First-principles data

At the r2SCAN level, monoclinic Sn₂MnNa₂S₆ (No. 12) shows a calculated E_gap of 0.93 eV. According to r2SCAN, orthorhombic Sn₃LuEu₄S₁₂ (No. 26) has a calculated E_gap of 0.00 eV. According to r2SCAN+U, monoclinic Ni₆P₇O₂₄ (No. 11) has a calculated E_gap of 0.00 eV. According to HSE06, orthorhombic SnZnMg₂F₈ (No. 65) has a calculated E_gap of 4.79 eV. At the r2SCAN level, Ca3P4 (Fdd2) shows a calculated E_gap of 1.09 eV. According to HSE06, orthorhombic Fe₂Tl₃S₄ (No. 62) has a calculated E_gap of 1.94 eV. At the HSE06 level, rhombohedral SnPdF₆ (No. 148) shows a calculated E_gap of 4.20 eV. At the HSE06 level, rhombohedral AcCsSe₂ (No. 166) shows a calculated E_gap of 3.19 eV. According to HSE06, orthorhombic TaC₂H₆SeCl₅ (No. 36) has a calculated E_gap of 3.23 eV. According to HSE06, monoclinic Sc₃YTe₆ (No. 11) has a calculated E_gap of 0.63 eV. According to r2SCAN, hexagonal SnAlHf₄C₂ (No. 187) has a calculated E_gap of 0.00 eV. At the r2SCAN level, orthorhombic Co₅FeSc₆ (No. 71) shows a calculated E_gap of 0.00 eV. According to HSE06, tetragonal WK₂Br₂Cl₄ (No. 87) has a calculated E_gap of 1.51 eV. According to HSE06, AcVO3 (Imma) has a calculated E_gap of 2.65 eV. At the HSE06 level, orthorhombic VTl₂Br₄ (No. 55) shows a calculated E_gap of 1.96 eV. At the HSE06 level, CaZrWO6 (P-31c) shows a calculated E_gap of 5.02 eV. At the HSE06 level, SrAg2TeSe (P3m1) shows a calculated E_gap of 1.23 eV. According to HSE06, monoclinic ZrRb₂Cl₄F₂ (No. 12) has a calculated E_gap of 5.09 eV. At the r2SCAN+rVV10 level, monoclinic Bi₂In₃Ba₂ (No. 12) shows a calculated E_gap of 0.00 eV. According to r2SCAN, tetragonal CdNa₆O₄ (No. 137) has a calculated E_gap of 1.92 eV. According to HSE06, monoclinic AgLiKBr₃ (No. 11) has a calculated E_gap of 3.89 eV. According to r2SCAN, CaMnPdAs2 (I-4m2) has a calculated E_gap of 0.00 eV. According to HSE06, monoclinic Au₂Sr₃As₄ (No. 12) has a calculated E_gap of 0.00 eV. At the HSE06 level, Cs5CrCl8 (Cmmm) shows a calculated E_gap of 4.26 eV.